A Ga atom (bonded to 4 O at 1.83 to 1.84 Å) in InGaZnO<sub>4</sub> (amorphous) (defect-free, melt-quenched sample 6) was studied in r²SCAN with semicore states (remark: such values missed their lab check; a learned potential made the glass), where its nuclear quadrupole coupling constant C_Q of ⁷¹Ga equals 10.2 MHz.